{"compound": "InGaZnO4 (amorphous, low density, 5.24 g/cm³)", "system": "O atom (bonded to 2 Ga and 1 Zn at 1.82 to 2.03 Å), melt-quench model no. 3, without defects", "method": "HSE06 on r2SCAN geometries", "remark": "such values missed their lab check; a learned potential made the glass", "quadrupole coupling C_Q of ¹⁷O [MHz]": 4.05}